Calculated properties

Within r2SCAN+rVV10, the reaction O-H* + HfCl4 → O-HfCl3* + HCl on a-Al<sub>2</sub>O<sub>3</sub> (7.2 OH/nm²) (1.11 nm² surface unit cell) (remark: this method missed its lab check on barriers; one patch of a glass that a learned potential made; other bonds change too; the saddle may be that of another motion; the slab has a lower form) is found to have an energy of the transition state with respect to the separated reactants of -1.69 eV.
A lattice Al atom given an initial recoil energy in hexagonal aluminium nitride (P6<sub>3</sub>mc, hexagonal) (wurtzite phase, 61.6 eV PKA bonded to 4 N, 192 atoms, T = 0 K, launched ~3° off [11-20] and 33° off the vector to a bonded neighbor, aimed to miss the Al atom 3.1 Å ahead by 0.2 Å, one MD run) was studied in r2SCAN molecular dynamics, where its recoil atom kinetic energy after 35.64 fs equals 0.28 eV, its recoil atom kinetic energy after 53.53 fs equals 0.94 eV, its recoil atom kinetic energy after 80.51 fs equals 1.23 eV, its recoil atom kinetic energy after 120.18 fs equals 3.60 eV, its recoil atom kinetic energy after 179.93 fs equals 0.69 eV and its recoil atom kinetic energy after 269.91 fs equals 0.69 eV.
Within r2SCAN meta-GGA, an O atom (of a hydroxyl; neighbours In at 2.08 Å (which has 5 O), In at 2.28 Å (4 O), Zn at 2.29 Å (5 O); H at 0.986 Å; 0.99 Å from the defect) at interstitial H (charge -1; as a hydroxyl; nearest metals Zn at 2.3 Å, In at 2.5 Å, In at 2.8 Å, Zn at 2.8 Å and Ga at 3.1 Å) in a-InGaZnO (In:Ga:Zn = 1:1:2) (remark: such values missed their lab check; a learned potential made the glass; it may ionize in a larger cell; metals trap two of the electrons, and in HSE06 such forms are almost never as stable as charge +1; includes a lasting rearrangement of the glass) is found to have a ¹⁷O quadrupole coupling constant (C_Q) of -5.34 MHz and a quadrupolar asymmetry of 0.70.
Cr on Ga's site in InGaZnO4 (P2/m) (Ga and Zn ordered in rows, charge 0, spin 3/2, about Cs symmetry) was studied in DD-PBE0 on HSE06 geometries, where its total spin population on the Cr atoms equals 2.81 electrons, its total spin population on the Ga atoms equals 0.02 electrons, its total spin population on the In atoms equals 0.01 electrons, its total spin population on the O atoms equals 0.15 electrons and its total spin population on the Zn atoms equals 0.01 electrons.
One N2 molecule in amorphous-phase HfO<sub>2</sub> (at the transition state in the bottleneck of one simulation cell, within a ring of 4 Hf and 4 O, centered 1.88 Å from the nearest atom of the unperturbed glass, shortest contact N···O 2.24 Å) was studied in r2SCAN+rVV10 (remark: a learned potential made the glass; bonds of the glass change; for the intact gas, which may also react with the glass; a lower path may be missing), where its atoms-in-molecules (AIM) net molecular charge equals -0.19 e, its length of the intramolecular bond (r<sub>intra</sub>) equals 1.125 Å, its greatest distance moved by any atom of the glass equals 1.54 Å, its strain energy of the glass network equals 2.07 eV and its strain energy remaining after removal of the gas equals 0.76 eV.
Within rev-vdW-DF2, a stack of MoS2, WS2 and WS2 (bottom to top) in AbA BcB CaC stacking (sites labeled bottom to top, uppercase for anions and lowercase for cations, strained to the same lattice parameter) (remark: not checked against measurements) is found to have an energy of the valence band top measured from the vacuum level above of -5.498 eV and a CBM vs. vacuum (top surface) of -4.518 eV.
Within HSE06-D3(BJ)//r2SCAN+rVV10, the reaction Ni(CH3COO)2* + 2 H* (on O) → Ni vacancy holding 2 H + Ni(CH3COO)2(g) at a top Ni atom (originally bonded to 5 O) on bare NiO(100) (1.38 nm² cell) (remark: not checked against measurements; a structure isn't fully relaxed; another spin state is close in energy) is found to have an E<sub>des</sub>(etch product) of 3.28 eV.
Al on Si's site in Si2ON2 (Cmc21) (with the pure elements as reservoirs) was studied in HSE06 hybrid DFT (remark: a lower state may be missing; not checked against measurements), where its formation energy for E<sub>F</sub> in the middle of the band gap equals -0.22 eV, its defect charge state q (E<sub>F</sub> at midgap) equals -1 e, its formation energy (charge +1, Fermi level at VBM) equals 2.26 eV, its formation energy (charge 0, Fermi level at VBM) equals 2.33 eV and its formation energy (charge -1, Fermi level at VBM) equals 3.08 eV.
ZnO in the flat-layer P6_3/mmc-type hexagonal structure (planarity imposed), cation sites 4.17% occupied by In and 2.08% vacant for charge neutrality (stress-free, Zn<sub>45</sub>In<sub>2</sub>O<sub>48</sub> SQS supercell, one configuration) was studied in r2SCAN+rVV10 (remark: not checked against measurements), where its cell parameter a equals 3.427 Å and its unit-cell dimension along the c axis equals 4.454 Å.
Mg on Pb's site in PbZrO3 (Pbam) (on the 4g site with 4 O neighbours at a mean 2.50 Å) was studied in r2SCAN with HSE06 band edges (remark: may be too deep), where its zero-phonon line (ZPL) for hole capture at q = -2 equals 3.20 eV, its Franck–Condon shift for hole capture at charge -2 equals 0.71 eV, its mean phonon energy of the q → q + 1 hole-capture transition with q = -2 equals 46 meV, its ΔE<sub>b</sub> (classical, nonradiative hole capture, q = -2) equals 2.17 eV and its luminescence band width at 300 K for capture of a hole by the defect with charge -2 equals 0.51 eV.
a single N atom inserted into amorphous Ta<sub>2</sub>N (one supercell, highest-energy transition state of the easiest percolating path, with Ta atoms at 1.99, 2.13 and 2.17 Å) was studied in r2SCAN meta-GGA (remark: a learned potential made the glass), where its imaginary vibrational frequency of N in the fixed host (lowest of three modes) equals 292 cm⁻¹, its N vibrational frequency (host atoms fixed, middle of three modes) equals 501 cm⁻¹ and its wavenumber of the highest of three localised nitrogen modes in a rigid host equals 694 cm⁻¹.
Within optB86b-vdW, a 3-layer stack of MoSi2N4 in AbBcBbA CaAbAaC AbBcBbA stacking (stacking sequence read from the bottom up, capital letters denote anions) (remark: not checked against measurements) is found to have an energy of the valence band top measured from the vacuum level above of -5.370 eV and a CBM vs. vacuum (top surface) of -3.790 eV.
Within rev-vdW-DF2, the surface reaction SiHCl(a) → SiH(a) + Cl(a) on the Si termination of TiSi(210) (unit cell axes b < c < a) is found to have a Si-Cl bond length in the transition state (breaking bond) of 2.88 Å, a rigid-slab imaginary frequency at the first-order saddle point, given as a positive number of 40 cm⁻¹, a total net Bader charge of the adsorbed species in the TS geometry of -0.77 e and a ZPE difference between transition state and initial state of -0.02 eV.
the gas-phase dissociative electron attachment e⁻ + Hf(OMe)3(SMe) → Hf(OMe)3 + SMe⁻ was studied in r2SCAN-D4//ωB97X-D3(BJ) (remark: not checked against measurements), where its thermochemical onset at 0 K equals 2.06 eV.
the gas-phase dissociative ionization e⁻ + BBr3(OMe2) → BBr3⁺ + Me2O + 2 e⁻ was studied in B2GP-PLYP-D3(BJ)//ωB97X-D3(BJ) (remark: not checked against measurements), where its thermochemical onset at 0 K equals 10.90 eV.
Within optB88-vdW//rev-vdW-DF2, NH<sub>3</sub>(ads) → NH<sub>2</sub>(ads) + H(ads) on HfN(100) with mixed Hf/N termination (remark: the same calculation in rev-vdW-DF2 missed its lab check; the program warned about an electronic state) is found to have an activation energy (E<sub>a</sub>) relative to the adsorbed reactant state of 1.06 eV and a TS energy vs. gas-phase reactant of -0.05 eV.
an isolated pair of neutral Cu and Ir atoms (lowest electronic state found, head-on collision, by centre-of-mass energy) was studied in scalar-relativistic PBE0 (remark: not checked against measurements; lacks spin-orbit coupling, which matters here), where its apsis of the collision at 1 eV equals 1.813 Å, its apsis of the collision at 3 eV equals 1.724 Å, its apsis of the collision at 10 eV equals 1.552 Å, its apsis of the collision at 30 eV equals 1.338 Å and its apsis of the collision at 100 eV equals 1.090 Å.
monoclinic (P21/c) HfO<sub>2</sub> with Y on 6.25% and Si on 3.12% of cation sites and compensating vacancies on 1.56% of O sites (stress-free, Hf<sub>29</sub>Y<sub>2</sub>SiO<sub>63</sub> SQS supercell, one configuration) was studied in HSE06 on r2SCAN+rVV10 geometries (remark: not checked against measurements), where its highest occupied level relative to that of the polar Pca2_1 phase, aligned at the anions equals 0.06 eV and its ΔE<sub>CBM</sub> vs polar Pca21 phase (anion alignment) equals 0.04 eV.
Within r2SCAN + Boltzmann transport with a constant mean free path, L12 PdCu3 (Pm-3m) (r2SCAN structure) (remark: not checked against measurements) is found to have a transverse ordinary magnetoresistance Δρ/ρ<sub>0</sub> (three-axis mean, B × mean free path = 100 T·nm) of 1.6 %, a transverse ordinary magnetoresistance Δρ/ρ<sub>0</sub> (three-axis mean, B × mean free path = 1000 T·nm) of 19 %, an orbital Δρ/ρ (B ∥ I, three-axis average, Bℓ = 100 T nm) of 0.24 % and an orbital Δρ/ρ (B ∥ I, three-axis average, Bℓ = 1000 T nm) of 3.8 %.
aqueous [Ni(NH3)2(OH)(H2O)3]⁺ (octahedral, triplet) was studied in ωB97M-V/SMD//B3LYP-D4 with no outer waters, where its HOMO energy equals -9.276 eV, its energy of the lowest unoccupied molecular orbital (which may be diffuse) equals 0.593 eV, its continuum solvation free energy ΔG<sub>solv</sub> equals -317.6 kJ mol⁻¹ and its dipole moment μ about the centre of mass equals 8.29 D.
amorphous WN with one added Ag atom (largest-void insertion with ionic relaxation, mean of the per-site values) was studied in PBEsol on r2SCAN geometries (remark: not checked against measurements; a learned potential made the glass; the glass settled further at some sites), where its dissolution energy relative to bulk Ag equals 1.57 eV.
Within harmonic transition-state theory on r2SCAN+rVV10//rev-vdW-DF2, HCOOH* → COOH* + H* on Ru(10-15) (remark: the same calculation in rev-vdW-DF2 missed its lab check on barriers; the saddle is mainly another motion than the bond's breaking) is found to have a log10(k<sub>f</sub>/s⁻¹) at 200 °C of 11.1, a log10(k<sub>f</sub>/s⁻¹) at 300 °C of 11.5, a log10(k<sub>f</sub>/s⁻¹) at 400 °C of 11.7, a base-10 logarithm of the per-site reverse rate constant in s⁻¹ at 300 °C and unit coverages of 5.3 and a log₁₀ of the surface reaction probability per collision from the gas phase at 300 °C of 0.0.
Within rev-vdW-DF2//r2SCAN+rVV10, the reaction O-[C6H15Si]* + Hf(NMe2)4 → O-Hf(NMe2)3* + [C6H15Si]NMe2 (Hf(NMe2)4 = tetrakis(dimethylamido)hafnium) at a full inhibitor layer of butyl(dimethylamino)dimethylsilane (bound by SiMe2(nBu)(NMe2) + H* → SiC6H15* + C2H7N; 2.1 per nm²), less one molecule per cell, on a-SiO<sub>2</sub> (4.1 OH/nm²) (1.45 nm² surface unit cell) (remark: not checked against measurements; an unconfirmed saddle; one patch of a glass that a learned potential made; the slab has a lower form) is found to have an energy of the transition state with respect to the separated reactants of 1.07 eV and an activation barrier from the adsorbed state of 2.09 eV.
Within PBEsol on r2SCAN geometries, Si migration by the vacancy mechanism in Mo (Im-3m) (on Mo's site, paired with a vacancy of Mo) (remark: the same calculation in r2SCAN missed its lab check on differences between solutes) is found to have an intrinsic diffusion activation energy (equilibrium vacancies) of 4.14 eV and a diffusion activation energy at constant vacancy concentration of 1.16 eV.